Simulation summary

crystal & symmetry & case & theory & remark & result \\
\hline
zircon-type scandium orthophosphate & I4$_1$/amd, #141 & missing Sc atom (v$_{Sc}$), under the most favorable growth conditions for the defect & r2SCAN with HSE06 band edges & - & formation energy with Fermi level at valence band top (charge +1) 6.53 eV; formation energy with Fermi level at valence band top (charge -2) 9.33 eV; formation energy with Fermi level at valence band top (charge -3) 11.46 eV \\
Al$_4$CaS$_7$ & Pmn2$_1$, #31 & missing Ca atom (v$_{Ca}$), under the most favorable growth conditions for the defect & r2SCAN with HSE06 band edges & further charges may be stable & formation energy with Fermi level at valence band top (charge -2) 4.59 eV \\